Computed values

When KTaF6 in R-3 is calculated with r2SCAN, the VRH shear modulus G is 5.38 GPa, the Young's modulus (Voigt–Reuss–Hill average) is 14.47 GPa, the stiffness matrix element C11 is 23.51 GPa, the stiffness matrix element C12 is 8.26 GPa and the stiffness matrix element C13 is 14.82 GPa.
When AuInTe2 in P1 ((001) biaxial strain, ε = -1.6%) is calculated with PET-OMAD-S (machine-learned potential), the mean atomic volume is 29 Å^3/atom.
We ran rVV10 on InGaSe2 in P3m1 ([11-20], [0001] shear strain component = +4.5%) (remark: without LO-TO splitting) and found that its highest Γ-point phonon frequency is 249 1/cm.
We ran PBEsol on HgZnS2 in Pmc2_1 and found that its lowest zone-center optical phonon frequency (negative if imaginary) is 26.59 1/cm.
When CaSe in R3m is calculated with PBEsol, the lowest zone-center optical phonon frequency (negative if imaginary) is 105.4 1/cm, the average lattice thermal conductivity at 300 K is 5.213 W/(m·K), the phonon thermal conductivity κ_ph in the plane normal to c at 300 K is 5.372 W/(m·K), the κ_L along the c axis at 300 K is 4.895 W/(m·K) and the isotopically pure lattice thermal conductivity κ_pure at 300 K, averaged over x, y and z is 5.409 W/(m·K).
When Cu2CdHfSe2Te2 in Fmm2 (+1% biaxial strain in the (001) plane, other dimensions held) is calculated with r2SCAN (remark: without LO-TO splitting), the highest Γ-point phonon frequency is 223 1/cm.
We ran vdW-DF3-opt1 on KRbLaBiSe4 in P2/m and found that its mean atomic volume is 31 Å^3/atom.
When NaLaRuH6 in F-43m is calculated with LAK, the ΔH_f is -0.6 eV/atom.
When In6AsP2Sb3 in C2/m is calculated with r2SCAN, the mean atomic volume is 25 Å^3/atom.
When NiPdZn2As2 in P-4m2 (uniaxially strained by -0.75% along [100]) is calculated with PET-OMat-S (machine-learned potential), the mean atomic volume is 17 Å^3/atom.
When HfZrMoRh in P4mm (at 3 GPa) is calculated with r2SCAN, the electronic density of states near the Fermi level (within about 0.2 eV) is 0.774 states/eV per atom and the Fermi velocity averaged over the Fermi surface is 3.499 10⁵ m/s.
When Au4SnSiBi4 in Pm ((001) biaxial strain, ε = +1.5%) is calculated with PBEsol, the unit cell dimension a is 5.738 Å, the b is 4.122 Å, the lattice parameter c is 10.70 Å, the mass density is 11.62 g/cm3, the mean NN distance is 2.701 Å and the shortest center-to-vertex distance in the Si coordination polyhedron is 2.405 Å.
When Ti2Pt2S7Te in Cm is calculated with LDA (remark: doubtful: it includes the strain energy of another functional's geometry), the ΔH_f is -0.9 eV/atom.
When HfZr3O8 in P2/m is calculated with r²SCAN+D3(BJ) (remark: doubtful), the electron effective mass is 0.86 m_0.
When InGa3P4 in P3m1 ((10-10) biaxial strain, ε = -3.6%) is calculated with r2SCAN, the mean atomic volume is 21 Å^3/atom.
When Pd2Ni4ZnCd5 in I4/mmm (at 1.5 GPa) is calculated with LDA (VWN), the computed electronic band gap is 0.0 eV.
We ran EV93 on FeZnAl in Fmm2 and found that its electronic density of states near the Fermi level (within about 0.4 eV) is 0.759 states/eV per atom, its electron spin polarization in an energy window around E_F is -35.15 % and its largest atomic spin magnetic moment is 1.521 Bohr magnetons.
We ran PBEsol on MAX-phase Nb2GaC and found that its lowest zone-center optical phonon frequency (negative if imaginary) is 83.12 1/cm.
We ran PBEsol0 on InGaV2O8 in C2/m and found that its computed electronic band gap is 5.4 eV.
When BiSeCl in P3m1 is calculated with HSE06+D3, the computed direct band gap is 2.060 eV.
We ran PET-MAD-S 1.6 (machine-learned potential) on Mg2YAg3 in P4/mmm and found that its ΔH_f is -0.2 eV/atom.
We ran TPSS on CaAgMgSi2 in I-4m2 and found that its ΔH_f is -0.3 eV/atom.
We ran PBEsol on NaInSe2 in P-3m1 (remark: doubtful) and found that its average high-frequency dielectric constant is 7.702 and its n_∞ (orientational average) is 2.775.
When Hf3S4Se2 in Cm is calculated with rVV10, the bulk elastic modulus is 38 GPa.